Simulation summary

YMnCo4 (F-43m), (110) surface / r2SCAN / surface energy 1.9 J/m2